Simulation summary

compound	case	functional	remark	In 1s XPS binding energy shift (initial-state approximation) referenced to the mean of all In sites in the defect-free film [eV]	In 1s binding energy shift without final-state effects, relative to the same atom in the absence of the defect [eV]
amorphous In-Ga oxide (In:Ga = 2:1)	In atom (with a share of the trapped electrons; neighbours O at 2.09, 2.13, 2.24 and 2.31 Å; nearest metal Ga at 2.95 Å; 2.21 Å from the defect) at an O vacancy holding one H (charge -1; as H on metal; the missing O was bonded to 4 In; nearest metals In at 2.1 Å, In at 2.2 Å, In at 2.3 Å, In at 2.4 Å and Ga at 2.7 Å)	r2SCAN meta-GGA	not checked against measurements; a learned potential made the glass; it may ionize in a larger cell; metals trap two of the electrons, and in HSE06 such forms are almost never as stable as charge +1; without the cell's charged background, about 0.2 eV higher per unit of positive charge; with the core hole its sign may differ	0.01	-0.01
amorphous In-Ga oxide (In:Ga = 3:1)	In atom (with a share of the trapped electrons; neighbours O at 2.10, 2.13, 2.17 and 2.20 Å; nearest metal Ga at 3.12 Å; 1.85 Å from the defect) at an O vacancy (charge 0; the missing O was bonded to 4 In; nearest metals In at 1.8 Å, In at 2.0 Å, In at 2.4 Å, In at 2.6 Å and In at 3.3 Å)	r2SCAN meta-GGA	not checked against measurements; a learned potential made the glass; it may ionize in a larger cell; with the core hole its sign may differ	0.15	0.47
amorphous phase of In-Ga-Zn-O with 2:3:1 cation stoichiometry	In atom (bonded to 6 O; 3.57 Å from the defect) at interstitial H (charge +1; as a hydroxyl; nearest metals Ga at 2.5 Å, In at 2.6 Å, Ga at 2.7 Å, In at 2.9 Å and Ga at 2.9 Å)	r2SCAN meta-GGA	not checked against measurements; a learned potential made the glass; without the cell's charged background, about 0.2 eV higher per unit of positive charge; with the core hole its sign may differ	-0.17	0.12